First-principles data

Ra4CeMn3O12 (R-3m, #166)
functional: r²SCAN+U
nearest neighbours (Mn–O): 1.89 Å
nearest neighbours (Ce–O): 2.23 Å
nearest neighbours (Ra–O): 2.91 Å

BaPdCuP2 (I-4m2)
functional: DFT-r2SCAN
nearest neighbours (P–P): 2.39 Å
nearest neighbours (Cu–P): 2.51 Å
nearest neighbours (Pd–P): 2.51 Å
nearest neighbours (Ba–P): 3.29 Å

Cs$_{6}$Cl$_{5}$F (C2/m, monoclinic)
functional: r²SCAN+rVV10
nearest neighbours (Cs–F): 3.11 Å
nearest neighbours (Cs–Cl): 3.37 Å

Yb(HF)(BF$_{4}$)$_{2}$F (P2$_{1}$/m, monoclinic)
functional: DFT-r2SCAN
nearest neighbours (H–F): 0.96 Å
nearest neighbours (B–F): 1.35 Å
nearest neighbours (Yb–F): 2.12 Å

Mn$_{2}$Co$_{2}$NiPtAl$_{2}$ (P-4m2, tetragonal)
functional: DFT-r2SCAN
nearest neighbours (Mn–Co): 2.49 Å
nearest neighbours (Mn–Ni): 2.49 Å
nearest neighbours (Co–Al): 2.51 Å
nearest neighbours (Pt–Al): 2.56 Å

Fe$_{2}$HfSnO$_{6}$ (P1, triclinic)
functional: r²SCAN+U
nearest neighbours (Fe–O): 2.02 Å
nearest neighbours (Sn–O): 2.02 Å
nearest neighbours (Hf–O): 2.03 Å

Cr$_{4}$GeAsN$_{2}$ (P-6m2, hexagonal)
functional: DFT-r2SCAN
nearest neighbours (Cr–N): 2.00 Å
nearest neighbours (Cr–As): 2.51 Å
nearest neighbours (Cr–Ge): 2.67 Å

Ce$_{4}$NiOS$_{6}$ (P6$_{3}$mc, hexagonal)
functional: DFT-r2SCAN
nearest neighbours (Ni–S): 2.16 Å
nearest neighbours (Ce–O): 2.35 Å
nearest neighbours (Ce–S): 2.81 Å

La$_{4}$ScZn$_{5}$ (P4/mmm, tetragonal)
functional: DFT-r2SCAN
nearest neighbours (Zn–Zn): 2.80 Å
nearest neighbours (Sc–Zn): 2.93 Å
nearest neighbours (La–Zn): 3.21 Å

IrGe$_{2}$ (C2/m, monoclinic)
functional: DFT-r2SCAN
nearest neighbours (Ge–Ge): 2.41 Å
nearest neighbours (Ir–Ge): 2.49 Å

Sr2MgAg3Al4 (P-4m2)
functional: DFT-r2SCAN
nearest neighbours (Ag–Al): 2.63 Å
nearest neighbours (Mg–Al): 2.77 Å
nearest neighbours (Sr–Al): 3.40 Å

Li4Mn3VS8 (R-3m)
functional: DFT-r2SCAN
nearest neighbours (V–S): 2.44 Å
nearest neighbours (Mn–S): 2.46 Å
nearest neighbours (Li–S): 2.60 Å